Calculated properties

ScTa4Fe5 (P4/mmm)
functional: optB88-vdW+SOC
net magnetization: 0.28 Bohr magnetons per atom

Co9InSn2 (P4/mmm)
functional: PBEsol
net magnetization: 0.86 Bohr magnetons per atom

Ba2MnMoO6 (I4/m), using the Sr2MnMoO6 cell parameters
functional: HSE06
remark: doubtful
net magnetization: 0.12 Bohr magnetons per atom

CoCu11 (C2/m)
functional: HSE06
net magnetization: 0.17 Bohr magnetons per atom

FeCo2Te4 (C2/m)
functional: HSE06
net magnetization: 0.38 Bohr magnetons per atom

FeCo2Rh (I-4m2)
functional: HISS
net magnetization: 1.98 Bohr magnetons per atom

AgTmS2 (R-3m)
functional: PBEsol
net magnetization: 0.46 Bohr magnetons per atom

C10H10FeN4O10 (P-1), at 1.5 GPa
functional: HSE06
net magnetization: 0.11 Bohr magnetons per atom

RuNi2Pt2Pd (P4/mmm), (001) biaxial strain, ε∥ = +2%, ε⊥ = 0
functional: LDA
net magnetization: 0.21 Bohr magnetons per atom

MgCo6GaC2 (Fm-3m), moments aligned ferromagnetically
functional: PBEsol
net magnetization: 0.09 Bohr magnetons per atom

Cr2Se3 (P-31c)
functional: vdW-DF
net magnetization: 1.20 Bohr magnetons per atom

C16Co2F24Se8 (P-1)
functional: rVV10
net magnetization: 0.04 Bohr magnetons per atom

Mn3Pt (P-4m2)
functional: PBEsol+SOC
net magnetization: 0.00 Bohr magnetons per atom

LiCoFeO3 (C2)
functional: HSE06
net magnetization: 0.17 Bohr magnetons per atom

SmTi2AlN (P4/mmm), at 4.5 GPa
functional: PBEsol
net magnetization: 1.19 Bohr magnetons per atom

CsMnBr3 (Pm-3m)
functional: PBEsol+U
net magnetization: 0.00 Bohr magnetons per atom

ScFe4Ga (F-43m), spins tetrahedral
functional: WC
net magnetization: 0.00 Bohr magnetons per atom

Ni4Sn (R-3m)
functional: HSE06
net magnetization: 0.59 Bohr magnetons per atom

TaFe4Zn (F-43m)
functional: TPSS
net magnetization: 1.02 Bohr magnetons per atom

Mn2Al3Ga3 (C222), +2.4% biaxial strain in the (001) plane
functional: r2SCAN
net magnetization: 0.62 Bohr magnetons per atom

VNi2S6 (C2/m)
functional: HSE12s
net magnetization: 0.11 Bohr magnetons per atom

Mn3CoSn4 (P4/mmm)
functional: LDA
net magnetization: 1.31 Bohr magnetons per atom

MnS6F2 (C2/m)
functional: r2SCAN+SOC
net magnetization: 0.56 Bohr magnetons per atom

LiFeHfSnO6 (R3), using the LiFeHfTiO6 cell parameters
functional: r2SCAN+rVV10
net magnetization: 0.50 Bohr magnetons per atom

Y2FeC2 (C2/m), antiferromagnetic order between adjacent (100) planes
functional: LDA
net magnetization: 0.00 Bohr magnetons per atom

BaCo2H6 (P6/mmm)
functional: r2SCAN
net magnetization: 0.30 Bohr magnetons per atom

LaCoPbN (P4/nmm)
functional: PBEsol
net magnetization: 0.13 Bohr magnetons per atom

cubic double perovskite Sr2CrNbO6, antiferromagnetic order between adjacent (001) planes
functional: PBEsol
net magnetization: 0.00 Bohr magnetons per atom

CrCoPt6 (P4mm), (001)-plane biaxial strain: +2%
functional: PBEsol
net magnetization: 0.00 Bohr magnetons per atom

CrPt12Zn3 (P4/mmm)
functional: HLE17
net magnetization: 0.25 Bohr magnetons per atom

Ni4Mo3WO16 (C2)
functional: r2SCAN
net magnetization: 0.33 Bohr magnetons per atom

Zr2Mo2CrC5 (R3m), -1% uniaxial strain along [0001]
functional: HSE06
net magnetization: 0.20 Bohr magnetons per atom